When the (100) surface of YNiZnSi2 (space group I-4m2) (5.9 Å film) is calculated with r2SCAN, the average distance from each atom to its closest neighbor is 2.472 Å, the z_max − z_min of the slab's atomic positions is 4.407 Å and the separation of the closest pair of atoms is 2.304 Å. When neutral interstitial barium in BaIrPtO6 (space group #149) (periodic cell with 27 atoms) is calculated with B3LYP, the theoretical largest energy gap near the Fermi level is 1.208 eV, the total magnetic moment per cell is 7 μ_B and the max. atomic spin moment m_s is 1.016 μ_B.